DFT results

Calculations on MgHf4MoN6 [C2/m] with DFT-r2SCAN yield a net spin moment of 0.0 Bohr magnetons per atom. Calculations on the (10-11) surface of TaMoN2 [P63/mmc] with DFT-r2SCAN yield a surface energy γ of 2.5 J m⁻². With DFT-r2SCAN, we obtain for Ti2Mo2GeC3 [P6_3/mmc, no. 194] a mass density of 7.11 g/cc, an E_hull (compound itself excluded from the hull) of 36 meV per atom, a cohesive energy (E_coh) of 6.49 eV per atom and a density of states at the Fermi energy of 0.51 per eV per atom. With DFT-r2SCAN, we obtain for ScNbSi2 [P2_1/m, no. 11] a mass density of 4.93 g/cc, an E_hull (compound itself excluded from the hull) of 58 meV per atom, a cohesive energy (E_coh) of 5.70 eV per atom and a density of states at the Fermi energy of 0.30 per eV per atom. With DFT-r2SCAN, we obtain for CoRu15Si16 [Fm-3m, no. 225] a net spin moment of 0.0 Bohr magnetons per atom. Calculations on double perovskite Ba2ScTaO6 with PBE0 yield a formation energy per atom of -3.3 eV per atom. With DFT-r2SCAN, we obtain for CuAlMo2O8 (10-1) [P-1, no. 2] a surface energy γ of 0.3 J m⁻². Calculations on CsK(SH)(SeH) [P2_1, no. 4] with r2SCAN+rVV10 yield an average volume per atom of 27 Å3/atom. Calculations on Ca4Zr3W4C8 [C2/m] with DFT-r2SCAN (remark: the magnetic order is undecided) yield a maximum local magnetic moment of 0.13 Bohr magnetons, a μ_0M_s of 0.09 T and a modulus of the electron spin polarization P(EF) of 10 %. With DFT-PBEsol, we obtain for AuReN2 [P6_3/mmc, no. 194] a shear modulus μ of 115 GPa and a Young's modulus of 303 GPa. Calculations on Bi4Si3O11(O2) [C2, no. 5] with DFT-HSE06 yield a calculated E_gap of 4.9 eV. With DFT-r2SCAN, we obtain for ordered MgTe0.5S0.5 (110) [Pnma, no. 62] a surface energy γ of 0.4 J m⁻². With r2SCAN0, we obtain for PbZn6Pd7F42 [R-3, no. 148] a calculated E_gap of 4.5 eV. Calculations on Sr3As2S6 (20-1) [P2_1/c, no. 14] with band alignment in G0W0 (on r2SCAN's bands) yield a G0W0 ionization potential of 6.01 eV, an E_vac − E_CBM (G_0W_0) of 2.81 eV, an Ev(CdTe) − Ev (G0W0, lowest-energy facet) of -0.28 eV, a limiting energy barrier from CdTe calculated with one-shot GW of -0.28 eV and a G₀W₀ CBO vs. CdTe at the lowest-energy facet of 1.67 eV. Calculations on FeCo2B3 (100) [Pnma, no. 62] with DFT-r2SCAN yield a surface energy γ of 2.9 J m⁻². Calculations on Cd3ZnSe4 [P-43m] with r2SCAN+rVV10 yield a mass density of 5.57 g/cc, an E_hull (compound itself excluded from the hull) of 9 meV per atom and a cohesive energy (E_coh) of 2.80 eV per atom. With the study of a defect (r2SCAN+rVV10, against HSE06's band edges, with one trapped carrier's self-interaction removed), we obtain for K on Ba's site in Ba2PtHfO6 [Fm-3m] a ΔEf of the defect at midgap under optimal growth conditions for its formation of -0.32 eV. Calculations on Ca2Al6O11 [Pnnm, no. 58] with DFT-r2SCAN yield a mass density of 3.23 g/cc, an E_hull (compound itself excluded from the hull) of 18 meV per atom and a cohesive energy (E_coh) of 6.30 eV per atom. With r2SCAN, with faces that a learned potential relaxed and DFT didn't, we obtain for Gd4NiGe3O13 [P6_3, no. 173] a formation energy of a 5 nm nanoparticle from MLIP-relaxed slabs (no DFT relaxation) of -2.545 eV per atom. With r2SCAN+rVV10, we obtain for ordered Rb0.5Li0.5Sn [C2/c, no. 15] a formation energy per atom of -0.3 eV per atom. Calculations on CsSc3Hf2N6 [P-3m1] with DFT-r2SCAN yield a calculated E_gap of 1.0 eV. Calculations on ordered LiSr0.75Ca0.25Ga0.75Al0.25N2 [Pm, no. 6] with r2SCAN+U, at the ground state's structure yield an estimated depth of the Ce³⁺ 5d level below the conduction band edge of 0.46 eV. With the study of doping limits (r2SCAN+rVV10, against HSE06's band edges), we obtain for RbCuTe [P6_3/mmc, no. 194] an EF − EV at the p-type doping limit of -1.06 eV and an E_CBM − E_pin for n-type doping of 1.11 eV. With DFT-r2SCAN, we obtain for the (01-13) surface of ThAl2Ge2 [P-3m1] a surface energy γ of 0.7 J m⁻².